PBEsol predicts that Cu2SiSe3 (space group No. 9) (+2.25% biaxial strain in the (010) plane, other dimensions held) has a strain energy Es of 10.02 meV per atom and an average in-plane normal stress (+ tensile, − compressive) of 3.404 GPa.

PET-MAD-S 1.6 (machine-learned potential) gives β-MoSi2 (space group P6222) (-1.5% uniaxial strain along [11-20], other dimensions held) a strain energy Es of 3.350 meV per atom and a tension-positive uniaxial stress of -5.584 GPa.

GFN1-xTB (tight binding) predicts that AuRh7 (space group No. 225) (+1.2% uniaxial strain along [110]) has a strain energy Es of 0.993 meV per atom and a tension-positive uniaxial stress of 1.377 GPa.

r2SCAN predicts that h-ZrRuP (+1% biaxial strain in the (11-20) plane) has a strain energy Es of 3.378 meV per atom and an average in-plane normal stress (+ tensile, − compressive) of 3.574 GPa.

r2SCAN predicts that RbCdCl2Br (space group No. 123) (+2% uniaxial strain along [001], other dimensions held) has a strain energy Es of 1.654 meV per atom and a tension-positive uniaxial stress of 1.062 GPa.

PET-OMat-S (machine-learned potential) gives Fe2ZnSi (space group No. 123) (+4.5% uniaxial strain along [001]) a strain energy Es of 5.279 meV per atom and a tension-positive uniaxial stress of 3.055 GPa.

r2SCAN predicts that gamma-PbGe4O9 (+1.2% uniaxial strain along [100]) has a strain energy Es of 0.652 meV per atom and a tension-positive uniaxial stress of 1.571 GPa.

MEAM (force field) gives body-centered cubic V (-1% biaxial strain in the (111) plane) a strain energy Es of 1.755 meV per atom and an average in-plane normal stress (+ tensile, − compressive) of -2.033 GPa.